DFT results

compound & space group & case & functional & remark & result \\
\hline
C$_{4}$HN$_{5}$ & P2$_{1}$/c & +0.5% uniaxial deformation along [100] & r²SCAN+D3(BJ) & - & directional harmonic mean hole mass ⟨1/m$_{h}$*⟩⁻¹ 5.504 m₀ \\
C4H4GaI3N2 & P-1 & +1.6% biaxial strain in the (001) plane & rVV10 & doubtful & directional harmonic mean hole mass ⟨1/m$_{h}$*⟩⁻¹ 1.875 m₀ \\
Ag$_{3}$TaSSe$_{3}$ & R3m & (11-20) plane strained biaxially by +1% & DFT (r2SCAN) & - & directional harmonic mean hole mass ⟨1/m$_{h}$*⟩⁻¹ 0.707 m₀; strain energy 0.634 meV atom⁻¹; direction-averaged in-plane stress σ$_{ip}$ (positive for tension) 0.365 GPa \\
Ag$_{2}$GaAsSe$_{4}$ & I-4 & - & DFT-PBEsol & - & directional harmonic mean hole mass ⟨1/m$_{h}$*⟩⁻¹ 0.599 m₀; median of the energy distribution of optical transitions 2.644 eV \\
Sn2Sb2Te5 & P-3m1 & - & LAK & doubtful: the gap is so narrow that the bands may be inverted & directional harmonic mean hole mass ⟨1/m$_{h}$*⟩⁻¹ 0.083 m₀ \\
CO$_{2}$ & Pbcn & - & HSE06+D3 & doubtful & directional harmonic mean hole mass ⟨1/m$_{h}$*⟩⁻¹ 3.474 m₀ \\
CaS$_{2}$C$_{2}$O$_{6}$H$_{6}$ & R-3 & - & SOGGA & doubtful & directional harmonic mean hole mass ⟨1/m$_{h}$*⟩⁻¹ 6.731 m₀ \\
Li$_{2}$MnSiSe$_{4}$ & I-42m & (001) plane strained biaxially by +1.5% & MS2 & doubtful & directional harmonic mean hole mass ⟨1/m$_{h}$*⟩⁻¹ 1.590 m₀ \\
NaMgSb & P4/nmm & +1% uniaxial deformation along [110] & DFT-PBEsol & - & directional harmonic mean hole mass ⟨1/m$_{h}$*⟩⁻¹ 0.388 m₀; strain energy 0.214 meV atom⁻¹; uniaxial normal stress (compression negative) 0.325 GPa \\
Sr$_{2}$AsCl & R-3m & - & DFT (LDA) & - & directional harmonic mean hole mass ⟨1/m$_{h}$*⟩⁻¹ 0.549 m₀; Voigt–Reuss–Hill shear modulus 22.88 GPa; modulus of elasticity (Hill average) 57.42 GPa; elastic stiffness constant C$_{11}$ 77.18 GPa; elastic stiffness constant C$_{12}$ 24.36 GPa \\
Li2SnGeO4 & Cm & - & DFT (r2SCAN) & doubtful & directional harmonic mean hole mass ⟨1/m$_{h}$*⟩⁻¹ 0.856 m₀ \\
Li$_{3}$AuCl$_{4}$ & R3m & - & WC & doubtful & directional harmonic mean hole mass ⟨1/m$_{h}$*⟩⁻¹ 3.415 m₀ \\
SrAl$_{2}$As$_{2}$ & R-3m & - & r²SCAN+rVV10 & - & directional harmonic mean hole mass ⟨1/m$_{h}$*⟩⁻¹ 0.172 m₀ \\
Na$_{3}$TaO$_{4}$ & I-42m & - & DFT-PBEsol & doubtful & directional harmonic mean hole mass ⟨1/m$_{h}$*⟩⁻¹ 6.274 m₀ \\
Mg$_{2}$Pb$_{5}$S$_{5}$Se$_{2}$ & Cm & - & DFT (r2SCAN) & - & directional harmonic mean hole mass ⟨1/m$_{h}$*⟩⁻¹ 0.279 m₀ \\
AsSeF & P2$_{1}$ & - & rMS-RPBEl & - & directional harmonic mean hole mass ⟨1/m$_{h}$*⟩⁻¹ 0.850 m₀ \\
alpha-PbO2-type SnO2 & Pbcn & -4.5% biaxial strain in the (100) plane, other dimensions held & SCAN & - & directional harmonic mean hole mass ⟨1/m$_{h}$*⟩⁻¹ 1.548 m₀; median of the energy distribution of optical transitions 10.84 eV; strain energy 75.25 meV atom⁻¹; direction-averaged in-plane stress σ$_{ip}$ (positive for tension) -22.76 GPa \\
Ba2SrSn2O7 & I4/mmm & at 5 GPa & MS-PBEl & doubtful & directional harmonic mean hole mass ⟨1/m$_{h}$*⟩⁻¹ 2.847 m₀ \\
HgZn$_{3}$S$_{4}$ & P3m1 & (0001) plane strained biaxially by -2% & DFT (r2SCAN) & - & directional harmonic mean hole mass ⟨1/m$_{h}$*⟩⁻¹ 0.509 m₀; strain energy 6.937 meV atom⁻¹; direction-averaged in-plane stress σ$_{ip}$ (positive for tension) -2.706 GPa \\
Mg$_{2}$Zn$_{2}$S$_{2}$TeSe & Pm & - & DFT (r2SCAN) & - & directional harmonic mean hole mass ⟨1/m$_{h}$*⟩⁻¹ 0.498 m₀; median of the energy distribution of optical transitions 6.265 eV \\
PoAsBr & P3m1 & - & vdW-DF-cx & doubtful: the gap is so narrow that the bands may be inverted & directional harmonic mean hole mass ⟨1/m$_{h}$*⟩⁻¹ 0.189 m₀ \\
InSeI & P3m1 & on the lattice of InSeBr & DFT (LDA) & - & directional harmonic mean hole mass ⟨1/m$_{h}$*⟩⁻¹ 0.435 m₀ \\
CdZrF$_{6}$ & Cmme & fixed PbZrF$_{6}$ cell & HLE16 & doubtful & directional harmonic mean hole mass ⟨1/m$_{h}$*⟩⁻¹ 2.948 m₀ \\
CF$_{3}$I & Cmce & external pressure of 1.5 GPa & r²SCAN+D3(BJ) & - & directional harmonic mean hole mass ⟨1/m$_{h}$*⟩⁻¹ 1.462 m₀ \\
Si$_{2}$CN$_{4}$ & Aea2 & -1% uniaxial deformation along [010] & GFN1-xTB (tight binding) & - & directional harmonic mean hole mass ⟨1/m$_{h}$*⟩⁻¹ 2.712 m₀; strain energy 0.952 meV atom⁻¹; uniaxial normal stress (compression negative) -2.119 GPa \\
RbNiO6I & P312 & at 6 GPa & DFT (r2SCAN) & doubtful & directional harmonic mean hole mass ⟨1/m$_{h}$*⟩⁻¹ 3.546 m₀ \\
LiRhS$_{2}$ & R-3m & - & DFT (LDA) & - & directional harmonic mean hole mass ⟨1/m$_{h}$*⟩⁻¹ 1.458 m₀ \\
GeSi$_{2}$O$_{6}$ & C222 & (001) plane strained biaxially by +1.6% & mBJ & doubtful & directional harmonic mean hole mass ⟨1/m$_{h}$*⟩⁻¹ 4.118 m₀ \\
Ti$_{3}$Pt$_{2}$NiGe$_{3}$ & P3m1 & - & DFT-PBEsol & - & directional harmonic mean hole mass ⟨1/m$_{h}$*⟩⁻¹ 1.013 m₀; Voigt–Reuss–Hill shear modulus 69.46 GPa; modulus of elasticity (Hill average) 182.5 GPa; elastic stiffness constant C$_{11}$ 262.2 GPa; elastic stiffness constant C$_{12}$ 118.3 GPa \\
Mg$_{2}$La$_{3}$LuO$_{8}$ & Amm2 & - & LAK & doubtful & directional harmonic mean hole mass ⟨1/m$_{h}$*⟩⁻¹ 1.974 m₀ \\
CFN & Imm2 & external pressure of 2 GPa & rVV10 & - & directional harmonic mean hole mass ⟨1/m$_{h}$*⟩⁻¹ 2.538 m₀ \\
AgK4RbAs2 & R-3m & - & HLE16 & doubtful & directional harmonic mean hole mass ⟨1/m$_{h}$*⟩⁻¹ 1.595 m₀ \\